## Pb₂TiVO₆ (P4/mmm, No. 123)
LDA results
remark: doubtful: it includes the strain energy of another functional's geometry
formation energy: -2.60 eV/atom

## NaO (Pm-3m)
AM05 results
formation energy: -0.65 eV/atom
measured: Na2O2 (P-62m): formation enthalpy -504.6 kJ/mol, or -1.307 eV/atom (298 K)